Calculated properties

When substitutional Ga on the Si site (site 4 of 4) in CoPd3Si4 (cobalt palladium silicide) in Pm (on 1 of 16 sublattice sites) is calculated with DFT (PBEsol), the near-Fermi-level density of states (DOS, window half-width ≈ 0.4 eV) is 0.246 states/eV per atom. When Ti4RhBi2 intermetallic in C2/c is calculated with HISS (remark: doubtful: the average over energy may be far from the value at the Fermi level itself, and can even change the other way), the near-Fermi-level density of states (DOS, window half-width ≈ 0.4 eV) is 0.536 states/eV per atom. When substitutional Mo on the Cr site in CrRh7 intermetallic in Fm-3m (on 1 of 4 sublattice sites) is calculated with HSE06 hybrid DFT, the near-Fermi-level density of states (DOS, window half-width ≈ 0.4 eV) is 0.746 states/eV per atom, the spin polarization P close to the Fermi level is 7.30 % and the maximum atom-resolved spin moment is 3.410 μB. When Mg3Rh2PdIn3 in P-62m is calculated with r2SCAN meta-GGA, the near-Fermi-level density of states (DOS, window half-width ≈ 0.4 eV) is 0.419 states/eV per atom.